Relaxed structures from a DFT study of interstitial H near the interface of amorphous Al2O3 on β-Ga2O3(-201)

They can include metastable forms and reference structures, such as a clean host or a free molecule. Learned potentials proposed many of the starting structures, and made any amorphous part.

A periodic cell (Al48Ga60HO162, charge -1), relaxed in HSE06:
271
Lattice="10.5862 0 0 0.3246 10.5813 0 0 0 25.3893" pbc="T T T"
Al 0.461 9.945 0.026
Ga 5.965 8.692 0.106
Ga 3.673 6.67 0.211
Ga 9.86 2.271 0.334
Ga 7.844 0.142 0.435
Ga 1.686 4.232 0.466
O 5.455 6.949 0.709
O 3.386 4.857 0.754
O 0.981 2.642 1.01
O 0.371 5.507 1.033
O 7.612 9.069 1.004
O 6.249 3.975 1.11
O 4.766 9.928 1.109
O 9.595 0.476 1.16
O 3.921 1.88 1.214
O 8.365 6.122 1.157
O 2.601 7.749 1.213
O 6.666 1.413 1.268
O 10.471 8.512 1.296
O 1.846 10.436 1.308
O 8.87 3.387 1.457
Ga 4.352 3.761 2.044
Ga 6.482 5.908 1.951
Ga 2.064 1.592 2.197
Ga 1.02 7.242 2.181
Ga 8.667 8.042 2.213
Ga 3.218 9.255 2.194
Ga 5.073 0.788 2.412
Ga 7.289 2.912 2.472
Ga 9.43 4.95 2.509
Ga 10.836 10.148 2.633
O 2.723 3.202 2.991
O 4.994 5.328 2.971
O 7.09 7.382 3.128
O 3.322 0.373 3.298
O 5.514 2.525 3.345
O 1.965 6.134 3.301
O 9.836 6.748 3.257
O 7.703 4.628 3.37
O 1.477 8.886 3.401
O 9.244 9.482 3.436
O 0.619 1.109 3.471
O 4.241 8.099 3.451
O 6.442 10.237 3.514
O 8.342 1.779 3.61
O 10.609 3.976 3.608
Ga 3.728 6.341 3.971
Ga 5.933 8.511 4.017
Ga 10.033 2.323 4.148
Ga 1.813 4.434 4.084
Ga 7.777 0.121 4.157
H 3.374 4.812 4.592
Ga 9.775 6.875 5.132
Ga 3.204 0.517 5.156
Ga 5.413 2.627 5.212
Ga 7.574 4.769 5.21
Ga 1.4 8.945 5.242
O 4.909 0.939 5.714
O 9.268 5.217 5.75
O 7.106 3.08 5.757
O 0.866 7.276 5.751
O 3.068 9.443 5.772
O 5.878 8.702 5.909
O 7.695 0.254 6.002
O 2.088 1.712 5.988
O 9.887 2.383 6.007
O 1.465 4.479 6.014
O 6.421 5.947 5.975
O 3.687 6.659 5.972
O 8.631 8.045 5.971
O 10.815 10.153 6.005
O 4.332 3.744 6.149
Ga 0.517 1.134 6.986
Ga 8.125 2.032 7.02
Ga 2.681 3.25 7.016
Ga 10.32 4.152 6.991
Ga 4.864 5.393 6.992
Ga 1.917 6.234 6.99
Ga 7.064 7.486 6.965
Ga 4.098 8.338 6.958
Ga 9.243 9.587 6.984
Ga 6.261 10.474 6.978
O 9.317 0.778 8.016
O 6.544 1.456 7.999
O 0.922 2.882 8.028
O 8.751 3.578 8.024
O 3.112 5.026 8.041
O 0.354 5.673 8.043
O 5.31 7.134 8.018
O 2.521 7.79 8.007
O 7.466 9.235 8.004
O 4.719 9.888 7.988
O 1.539 0.071 8.248
O 8.091 6.435 8.246
O 3.707 2.183 8.279
O 5.912 4.344 8.283
O 10.262 8.54 8.251
Ga 3.243 0.49 8.78
Ga 5.401 2.657 8.782
Ga 7.605 4.764 8.821
Ga 9.784 6.859 8.807
Ga 1.375 8.97 8.789
Ga 9.205 0.904 9.867
Ga 0.797 3.034 9.873
Ga 2.987 5.149 9.892
Ga 5.188 7.247 9.868
Ga 7.359 9.357 9.86
O 0.305 1.354 10.439
O 2.487 3.472 10.448
O 9.04 9.81 10.44
O 4.673 5.592 10.478
O 6.872 7.689 10.457
O 3.126 0.62 10.648
O 6.197 10.558 10.632
O 8.052 2.102 10.655
O 5.304 2.764 10.667
O 10.229 4.226 10.664
O 7.492 4.891 10.696
O 1.839 6.33 10.709
O 9.678 6.988 10.682
O 4.021 8.426 10.654
O 1.26 9.086 10.656
Ga 1.358 0.272 11.643
Ga 6.486 1.521 11.645
Ga 4.648 9.977 11.637
Ga 3.54 2.403 11.672
Ga 8.674 3.65 11.669
Ga 5.708 4.521 11.72
Ga 0.263 5.76 11.702
Ga 7.901 6.627 11.727
Ga 2.462 7.87 11.68
Ga 10.09 8.732 11.68
O 10.705 10.285 12.646
O 4.735 1.167 12.727
O 1.99 1.803 12.654
O 4.134 3.951 12.681
O 6.331 6.063 12.722
O 8.531 8.175 12.682
O 2.875 9.603 12.687
O 6.935 3.295 12.751
O 9.126 5.418 12.793
O 0.683 7.537 12.806
O 7.516 0.451 12.857
O 9.712 2.582 12.859
O 1.297 4.679 12.883
O 5.681 8.914 12.859
O 3.464 6.845 12.979
Ga 9.216 0.9 13.355
Ga 0.825 2.996 13.398
Ga 7.368 9.353 13.42
Ga 2.971 5.145 13.464
Ga 5.166 7.267 13.471
Al 2.789 9.728 14.45
Al 4.666 1.207 14.525
Al 6.886 3.377 14.543
Al 9.141 5.492 14.608
Al 0.557 7.642 14.612
O 6.291 1.758 15.011
O 4.444 10.153 14.953
O 8.542 3.874 15.088
O 0.187 5.975 15.132
O 1.291 0.24 15.156
O 9.082 0.978 15.194
O 0.736 2.905 15.227
O 5.667 4.523 15.224
O 2.156 8.237 15.174
O 2.88 5.038 15.274
O 8.016 6.671 15.33
O 5.344 7.37 15.319
O 7.265 9.489 15.263
O 3.525 2.302 15.37
O 9.982 8.754 15.413
Al 6.436 6.065 15.924
Al 1.851 1.708 16.014
Al 7.306 0.671 16.117
Al 4.058 3.892 16.111
Al 9.641 2.728 16.216
Al 5.565 9.05 16.167
Al 10.496 10.355 16.178
Al 8.454 8.294 16.434
Al 1.362 5.155 16.452
Al 2.329 8.312 16.976
O 5.636 0.12 17.061
O 0.102 1.371 17.128
O 7.969 2.257 17.067
O 10.484 4.169 17.189
O 8.714 10.204 17.24
O 6.749 8.08 17.344
O 3.942 9.042 17.256
O 2.652 4.177 17.437
O 6.918 5.249 17.402
O 1.498 6.783 17.351
O 2.595 1.026 17.547
O 1.031 9.459 17.457
O 5.088 3.515 17.676
O 9.302 7.19 17.711
Al 4.083 0.13 17.907
Al 6.968 3.401 18.088
Al 1.068 0.426 18.289
Al 8.197 5.946 18.366
Al 3.805 4.113 18.734
Al 0.319 7.415 18.694
Al 7.785 0.533 18.818
Al 10.209 4.104 18.918
O 8.457 4.255 18.975
Al 6.62 8.271 19.115
O 6.616 1.909 19.16
O 10.689 5.744 19.558
O 2.095 7.905 19.617
O 4.353 0.438 19.652
O 4.159 5.563 19.659
O 7.47 6.805 19.724
O 4.911 8.34 19.697
O 7.54 9.63 19.703
O 9.134 0.684 19.886
O 0.449 2.874 19.86
O 10.293 8.584 19.916
O 1.154 0.173 19.956
O 3.463 2.932 19.998
Al 3.599 7.178 20.112
Al 5.199 2.059 20.264
Al 1.92 3.068 20.827
Al 1.218 9.1 20.846
Al 4.401 9.711 20.786
Al 10.514 1.27 20.906
Al 9.05 9.603 20.867
O 5.785 3.713 20.951
Al 5.013 5.295 21.338
Al 0.307 5.816 21.308
Al 7.973 6.496 21.4
O 1.648 4.659 21.666
O 9.22 5.23 21.828
O 4.084 6.861 21.787
O 2.905 9.422 21.754
O 8.64 8.029 21.919
O 10.586 10.233 21.909
O 5.388 1.461 21.951
O 1.55 1.823 21.956
O 0.883 7.321 21.994
O 6.393 6.234 22.071
O 5.544 9.313 22.054
O 9.476 2.2 22.228
O 8.134 10.545 22.314
Al 6.149 0.06 22.737
Al 5.579 3.119 22.743
O 4.266 4.398 22.748
Al 5.47 7.65 22.816
Al 8.859 3.72 22.886
Al 9.253 0.637 23.214
Al 2.63 4.761 23.174
O 7.163 3.67 23.458
Al 3.081 9.408 23.549
Al 1.715 1.725 23.684
Al 0.956 7.368 23.73
Al 8.617 8.292 23.672
O 6.908 7.977 23.963
O 3.031 0.528 24.091
O 2.032 3.415 24.139
O 2.182 6.148 24.187
O 9.842 7.027 24.232
O 4.254 8.171 24.15
O 1.5 8.956 24.239
O 0.216 1.017 24.336
O 5.251 2.389 24.377
O 9.693 4.134 24.398
O 9.405 9.726 24.394
O 6.169 10.485 24.483
O 8.246 1.668 24.677
Al 4.475 0.947 25.133
Al 6.794 2.844 25.121
Al 9.548 5.639 25.295

A periodic cell (Al48Ga60HO162, charge -1), relaxed in HSE06:
271
Lattice="10.5862 0 0 0.3246 10.5813 0 0 0 25.3893" pbc="T T T"
Al 0.451 9.923 0.009
Ga 3.701 6.721 0.133
Ga 6.006 8.682 0.138
Ga 9.812 2.27 0.295
Ga 7.848 0.132 0.435
O 3.55 4.904 0.487
Ga 1.818 4.128 0.656
O 5.483 6.978 0.781
O 0.912 2.518 0.913
O 7.635 9.066 1.035
O 6.245 4.012 1.117
O 0.451 5.46 1.098
O 4.78 9.912 1.113
O 9.597 0.438 1.154
O 3.942 1.843 1.17
O 8.439 6.13 1.185
O 6.682 1.435 1.264
O 2.641 7.658 1.31
O 10.51 8.466 1.323
O 1.862 10.389 1.298
O 8.831 3.384 1.447
Ga 4.411 3.846 1.861
Ga 6.489 5.935 2.02
Ga 2.062 1.58 2.098
Ga 8.732 8.02 2.194
Ga 3.233 9.256 2.159
Ga 1.072 7.152 2.272
Ga 5.069 0.819 2.403
O 2.582 3.51 2.359
Ga 7.281 2.908 2.487
Ga 9.426 4.931 2.511
Ga 10.862 10.109 2.619
O 4.933 5.335 3.047
O 7.14 7.388 3.163
O 3.303 0.466 3.284
O 5.479 2.563 3.312
O 9.915 6.716 3.283
O 7.675 4.653 3.365
O 4.297 8.2 3.438
O 1.497 8.834 3.418
O 0.651 1.097 3.45
O 2.085 6.005 3.493
O 9.271 9.468 3.451
O 6.462 10.28 3.504
O 8.345 1.78 3.614
O 10.581 3.928 3.6
Ga 3.795 6.495 3.962
Ga 5.997 8.562 4.016
Ga 1.79 4.242 4.056
Ga 7.804 0.119 4.157
Ga 10.041 2.272 4.163
H 2.721 3.091 4.547
Ga 3.176 0.556 5.151
Ga 5.368 2.675 5.179
Ga 7.567 4.779 5.219
Ga 9.778 6.878 5.154
Ga 1.386 8.967 5.261
O 4.89 0.981 5.7
O 7.074 3.091 5.74
O 3.076 9.449 5.736
O 9.262 5.218 5.751
O 0.85 7.308 5.783
O 3.699 6.619 5.878
O 5.877 8.726 5.902
O 7.688 0.264 6.001
O 9.878 2.385 6.014
O 6.426 5.97 5.977
O 8.625 8.055 5.972
O 10.798 10.169 6.014
O 2.072 1.643 6.124
O 4.294 3.845 6.068
O 1.448 4.547 6.064
Ga 4.096 8.364 6.932
Ga 0.483 1.135 7.048
Ga 8.108 2.049 7.008
Ga 2.664 3.279 6.976
Ga 10.314 4.17 7.016
Ga 4.865 5.412 6.992
Ga 1.882 6.231 6.996
Ga 7.06 7.506 6.966
Ga 9.232 9.596 6.994
Ga 6.247 10.508 6.968
O 9.299 0.79 8.028
O 6.535 1.474 7.995
O 0.892 2.902 8.049
O 8.729 3.592 8.015
O 3.122 5.063 8.037
O 5.282 7.156 7.996
O 2.526 7.798 7.96
O 7.453 9.251 8.002
O 4.702 9.92 7.967
O 0.329 5.693 8.082
O 1.517 0.062 8.291
O 3.705 2.225 8.259
O 5.905 4.355 8.272
O 8.071 6.452 8.254
O 10.256 8.551 8.262
Ga 3.224 0.53 8.758
Ga 5.396 2.673 8.79
Ga 7.594 4.777 8.826
Ga 9.759 6.88 8.827
Ga 1.379 8.953 8.799
Ga 9.195 0.915 9.881
Ga 0.787 3.052 9.888
Ga 2.983 5.161 9.888
Ga 5.175 7.26 9.858
Ga 7.35 9.37 9.861
O 0.295 1.368 10.45
O 2.482 3.486 10.448
O 6.859 7.699 10.449
O 9.031 9.819 10.445
O 4.671 5.605 10.472
O 3.123 0.64 10.638
O 4.008 8.439 10.643
O 6.191 10.573 10.631
O 8.042 2.116 10.661
O 5.299 2.778 10.67
O 10.217 4.24 10.678
O 7.482 4.903 10.699
O 1.832 6.341 10.709
O 9.662 7.001 10.697
O 1.253 9.083 10.664
Ga 1.353 0.281 11.641
Ga 4.639 9.989 11.629
Ga 6.479 1.534 11.653
Ga 3.534 2.414 11.673
Ga 8.664 3.663 11.683
Ga 5.701 4.535 11.723
Ga 0.257 5.771 11.711
Ga 7.89 6.64 11.732
Ga 2.456 7.878 11.687
Ga 10.081 8.741 11.69
O 10.701 10.294 12.646
O 4.73 1.178 12.728
O 1.984 1.813 12.653
O 4.128 3.963 12.681
O 6.322 6.076 12.723
O 8.518 8.187 12.687
O 2.871 9.615 12.685
O 6.928 3.307 12.758
O 9.115 5.426 12.8
O 0.676 7.542 12.815
O 7.511 0.461 12.859
O 9.706 2.59 12.867
O 1.293 4.686 12.886
O 5.671 8.924 12.853
O 3.459 6.853 12.981
Ga 9.213 0.907 13.361
Ga 0.821 3.003 13.404
Ga 7.356 9.366 13.424
Ga 2.967 5.153 13.47
Ga 5.159 7.279 13.476
Al 4.662 1.213 14.528
Al 2.785 9.735 14.452
Al 6.882 3.383 14.552
Al 9.137 5.495 14.615
Al 0.556 7.643 14.622
O 6.288 1.762 15.015
O 4.441 10.158 14.953
O 8.539 3.878 15.095
O 0.184 5.975 15.136
O 1.289 0.249 15.155
O 9.08 0.981 15.199
O 0.735 2.913 15.233
O 5.663 4.53 15.231
O 2.155 8.243 15.177
O 2.878 5.043 15.279
O 8.012 6.675 15.335
O 5.341 7.376 15.322
O 7.259 9.495 15.266
O 3.522 2.308 15.373
O 9.98 8.755 15.418
Al 6.433 6.072 15.934
Al 1.85 1.712 16.02
Al 7.302 0.673 16.123
Al 4.056 3.895 16.119
Al 9.639 2.731 16.224
Al 5.562 9.055 16.172
Al 10.495 10.358 16.184
Al 8.455 8.293 16.439
Al 1.359 5.152 16.456
Al 2.329 8.315 16.983
O 5.634 0.123 17.066
O 0.103 1.376 17.133
O 7.967 2.257 17.071
O 10.483 4.168 17.199
O 8.713 10.204 17.243
O 1.495 6.783 17.349
O 6.749 8.077 17.344
O 3.943 9.044 17.259
O 2.651 4.175 17.44
O 6.919 5.245 17.406
O 1.034 9.467 17.454
O 2.596 1.029 17.551
O 5.085 3.514 17.684
O 9.304 7.179 17.712
Al 4.083 0.131 17.916
Al 6.967 3.399 18.097
Al 1.069 0.429 18.295
Al 8.201 5.937 18.368
Al 3.799 4.107 18.744
Al 0.321 7.399 18.698
Al 7.791 0.533 18.824
Al 10.216 4.097 18.931
O 8.462 4.25 18.982
Al 6.626 8.266 19.117
O 6.618 1.905 19.167
O 10.706 5.732 19.569
O 2.103 7.902 19.607
O 4.357 0.436 19.66
O 4.152 5.558 19.667
O 7.474 6.799 19.725
O 4.92 8.342 19.699
O 7.545 9.626 19.704
O 9.145 0.684 19.883
O 0.464 2.875 19.879
O 10.292 8.58 19.9
O 1.163 0.166 19.959
O 3.464 2.93 20.013
Al 3.606 7.178 20.114
Al 5.201 2.058 20.273
Al 1.217 9.085 20.839
Al 4.408 9.707 20.793
Al 10.527 1.265 20.911
Al 1.929 3.071 20.865
Al 9.056 9.592 20.862
O 5.791 3.711 20.955
Al 5.005 5.29 21.348
Al 0.327 5.799 21.321
Al 7.98 6.477 21.398
O 1.653 4.646 21.723
O 9.232 5.218 21.833
O 4.107 6.872 21.786
O 2.909 9.407 21.752
O 8.638 8.013 21.922
O 10.588 10.211 21.897
O 5.397 1.457 21.959
O 1.554 1.813 21.977
O 0.869 7.338 21.965
O 6.403 6.219 22.077
O 5.543 9.311 22.073
O 9.481 2.188 22.233
O 8.143 10.537 22.302
Al 6.164 0.057 22.738
Al 5.587 3.121 22.747
O 4.263 4.387 22.748
Al 5.488 7.639 22.816
Al 8.872 3.713 22.892
Al 9.269 0.606 23.2
Al 2.639 4.73 23.263
O 7.174 3.669 23.465
Al 3.084 9.393 23.541
Al 1.709 1.712 23.713
Al 0.959 7.368 23.701
Al 8.622 8.251 23.676
O 6.912 7.954 23.981
O 3.043 0.504 24.088
O 2.179 6.188 24.142
O 2.062 3.374 24.207
O 9.863 7.001 24.237
O 4.259 8.149 24.167
O 1.514 8.936 24.249
O 0.211 0.947 24.3
O 5.274 2.381 24.379
O 9.692 4.112 24.417
O 9.397 9.69 24.39
O 6.201 10.471 24.491
O 8.246 1.649 24.668
Al 4.493 0.927 25.106
Al 6.811 2.845 25.123
Al 9.639 5.618 25.324

A periodic cell (Al48Ga60HO162, net moment 1 μB), relaxed in HSE06:
271
Lattice="10.5862 0 0 0.3246 10.5813 0 0 0 25.3893" pbc="T T T"
Al 0.453 9.945 0.019
Ga 5.961 8.689 0.111
Ga 3.66 6.675 0.198
Ga 9.87 2.26 0.343
Ga 7.828 0.149 0.408
Ga 1.664 4.254 0.416
O 3.353 4.871 0.8
O 5.429 6.95 0.776
O 7.593 9.087 1.023
O 0.976 2.69 1.082
O 0.38 5.53 1.051
O 4.753 9.968 1.094
O 9.584 0.479 1.168
O 6.644 1.436 1.245
O 3.873 1.925 1.236
O 6.181 4.019 1.158
O 8.372 6.137 1.151
O 2.603 7.705 1.278
O 10.477 8.508 1.298
O 1.836 10.445 1.31
O 8.79 3.391 1.391
Ga 4.323 3.769 2.035
Ga 6.428 5.891 2.017
Ga 2.067 1.62 2.233
Ga 1.017 7.206 2.217
Ga 8.672 8.032 2.177
Ga 3.197 9.294 2.15
Ga 5.065 0.782 2.399
Ga 7.266 2.893 2.462
Ga 9.344 4.959 2.461
Ga 10.837 10.124 2.62
O 4.895 5.303 3.133
O 7.097 7.365 3.141
O 2.764 3.244 3.176
O 9.872 6.722 3.245
O 3.31 0.406 3.296
O 5.518 2.501 3.326
O 7.64 4.635 3.357
O 2.038 6.055 3.408
O 4.278 8.215 3.409
O 1.48 8.847 3.397
O 9.253 9.451 3.437
O 0.614 1.094 3.479
O 6.45 10.259 3.518
O 8.309 1.764 3.606
O 10.478 3.932 3.557
Ga 3.748 6.539 3.921
Ga 1.598 4.385 4.031
Ga 5.979 8.539 4.025
Ga 7.797 0.088 4.163
Ga 9.991 2.265 4.163
H 3.969 4.176 5.005
Ga 9.756 6.884 5.121
Ga 3.185 0.519 5.155
Ga 5.533 2.49 5.165
Ga 7.564 4.775 5.208
Ga 1.379 8.952 5.239
O 4.895 0.912 5.746
O 9.273 5.206 5.723
O 0.857 7.272 5.723
O 3.068 9.424 5.745
O 7.123 3.078 5.779
O 4.3 3.792 5.829
O 1.54 4.472 5.918
O 3.677 6.555 5.854
O 5.863 8.692 5.914
O 7.69 0.253 6.006
O 2.069 1.708 5.994
O 9.885 2.387 6.014
O 6.42 5.954 5.978
O 8.619 8.055 5.954
O 10.795 10.158 5.987
Ga 1.906 6.23 6.938
Ga 0.5 1.11 6.993
Ga 10.268 4.146 7.003
Ga 4.883 5.463 7.028
Ga 7.079 7.492 6.967
Ga 4.101 8.372 6.956
Ga 9.245 9.578 6.999
Ga 6.271 10.457 7.01
Ga 8.131 2.013 7.052
Ga 2.594 3.23 7.054
O 2.536 7.766 7.949
O 9.325 0.767 8.023
O 6.55 1.442 8.011
O 0.902 2.903 8.021
O 8.732 3.571 8.034
O 3.139 4.985 7.965
O 0.365 5.655 7.995
O 5.28 7.14 8.004
O 7.47 9.221 8.009
O 4.717 9.891 7.998
O 1.551 0.055 8.227
O 3.744 2.193 8.179
O 5.895 4.302 8.192
O 8.098 6.417 8.226
O 10.286 8.511 8.227
Ga 3.243 0.512 8.774
Ga 5.415 2.636 8.815
Ga 7.576 4.761 8.82
Ga 9.794 6.839 8.807
Ga 1.396 8.948 8.786
Ga 9.203 0.902 9.884
Ga 0.785 3.041 9.889
Ga 2.987 5.146 9.861
Ga 5.177 7.257 9.88
Ga 7.357 9.357 9.877
O 0.314 1.35 10.419
O 2.501 3.459 10.394
O 4.682 5.576 10.424
O 6.872 7.678 10.437
O 9.048 9.799 10.427
O 3.131 0.642 10.633
O 4.01 8.439 10.642
O 1.265 9.083 10.646
O 6.195 10.566 10.631
O 8.044 2.104 10.653
O 5.299 2.767 10.668
O 10.215 4.237 10.653
O 7.469 4.886 10.684
O 1.837 6.33 10.674
O 9.677 6.983 10.674
Ga 1.357 0.276 11.643
Ga 4.645 9.986 11.64
Ga 6.485 1.523 11.664
Ga 3.534 2.409 11.676
Ga 8.664 3.653 11.674
Ga 5.7 4.529 11.724
Ga 0.261 5.764 11.699
Ga 7.895 6.628 11.729
Ga 2.457 7.87 11.676
Ga 10.09 8.731 11.68
O 1.981 1.815 12.639
O 10.705 10.287 12.635
O 4.732 1.174 12.728
O 4.122 3.963 12.664
O 6.317 6.072 12.709
O 8.527 8.176 12.673
O 2.877 9.615 12.68
O 9.713 2.579 12.848
O 6.928 3.298 12.751
O 9.116 5.416 12.787
O 0.687 7.535 12.797
O 5.683 8.914 12.849
O 7.521 0.446 12.855
O 1.299 4.677 12.863
O 3.464 6.845 12.962
Ga 9.219 0.9 13.361
Ga 0.819 3.002 13.403
Ga 7.367 9.351 13.426
Ga 2.965 5.151 13.466
Ga 5.16 7.275 13.477
Al 2.791 9.734 14.448
Al 4.667 1.209 14.532
Al 6.886 3.38 14.549
Al 9.139 5.494 14.609
Al 0.559 7.644 14.612
O 6.295 1.759 15.01
O 4.447 10.153 14.951
O 8.543 3.874 15.086
O 0.188 5.976 15.124
O 1.294 0.245 15.153
O 9.084 0.982 15.196
O 0.736 2.908 15.228
O 5.666 4.528 15.22
O 2.16 8.24 15.168
O 2.877 5.041 15.273
O 8.014 6.675 15.326
O 5.34 7.374 15.321
O 7.264 9.491 15.266
O 3.525 2.307 15.371
O 9.983 8.757 15.409
Al 6.435 6.069 15.925
Al 1.853 1.711 16.016
Al 7.307 0.673 16.12
Al 4.058 3.897 16.112
Al 9.642 2.73 16.219
Al 5.564 9.054 16.173
Al 10.495 10.357 16.181
Al 8.455 8.299 16.434
Al 1.362 5.16 16.455
Al 2.334 8.316 16.972
O 5.639 0.126 17.066
O 0.105 1.373 17.129
O 7.971 2.256 17.073
O 10.485 4.173 17.188
O 8.717 10.206 17.242
O 1.498 6.789 17.349
O 6.748 8.082 17.344
O 3.945 9.048 17.261
O 2.656 4.188 17.44
O 6.922 5.251 17.399
O 1.033 9.46 17.458
O 2.599 1.031 17.551
O 5.091 3.522 17.676
O 9.303 7.195 17.709
Al 4.088 0.138 17.916
Al 6.971 3.406 18.089
Al 1.073 0.427 18.288
Al 8.199 5.95 18.364
Al 3.811 4.122 18.735
Al 0.32 7.423 18.69
Al 7.784 0.542 18.818
Al 10.209 4.109 18.916
O 8.458 4.261 18.978
Al 6.623 8.275 19.114
O 6.617 1.919 19.169
O 10.691 5.75 19.556
O 2.1 7.911 19.623
O 4.358 0.446 19.664
O 4.167 5.568 19.671
O 7.471 6.808 19.722
O 4.918 8.345 19.712
O 7.538 9.636 19.706
O 9.129 0.688 19.894
O 0.449 2.877 19.86
O 10.296 8.588 19.92
O 1.153 0.178 19.957
O 3.475 2.943 20.005
Al 3.603 7.182 20.118
Al 5.205 2.069 20.277
Al 1.924 3.07 20.817
Al 1.222 9.107 20.841
Al 4.403 9.716 20.791
Al 10.513 1.277 20.902
Al 9.051 9.608 20.861
O 5.798 3.722 20.973
Al 5.019 5.302 21.343
Al 0.312 5.822 21.302
Al 7.976 6.497 21.394
O 1.652 4.661 21.663
O 9.227 5.238 21.834
O 4.083 6.867 21.801
O 2.905 9.429 21.762
O 8.636 8.033 21.916
O 10.588 10.242 21.918
O 5.395 1.478 21.972
O 1.555 1.828 21.952
O 0.892 7.322 21.995
O 6.398 6.243 22.075
O 5.529 9.324 22.081
O 9.481 2.211 22.236
O 8.134 10.538 22.326
Al 6.149 0.07 22.744
Al 5.596 3.138 22.759
O 4.277 4.413 22.766
Al 5.474 7.651 22.818
Al 8.877 3.736 22.897
Al 9.251 0.649 23.21
Al 2.635 4.764 23.16
O 7.181 3.699 23.489
Al 3.094 9.415 23.549
Al 1.723 1.723 23.672
Al 0.962 7.377 23.725
Al 8.613 8.308 23.659
O 6.906 7.975 23.982
O 3.041 0.537 24.096
O 2.042 3.413 24.138
O 2.177 6.138 24.201
O 9.848 7.052 24.23
O 4.257 8.163 24.18
O 1.517 8.956 24.256
O 0.228 1.033 24.357
O 5.261 2.421 24.404
O 9.737 4.156 24.403
O 9.405 9.734 24.4
O 6.18 10.501 24.495
O 8.253 1.672 24.67
Al 4.479 0.976 25.138
Al 6.813 2.874 25.14
Al 9.565 5.668 25.283
